DFT results

[r2SCAN + spin-orbit coupling] Cr1 Ir5 Mo2 [Amm2, orthorhombic]: magnetic anisotropy constant = 1.01 MJ/m³, magnetic anisotropy energy = 0.72 meV per magnetic atom
[r2SCAN + spin-orbit coupling] Co2 Ge2 La1 [I4/mmm, tetragonal]: magnetic anisotropy constant = 0.44 MJ/m³, magnetic anisotropy energy = 0.12 meV per magnetic atom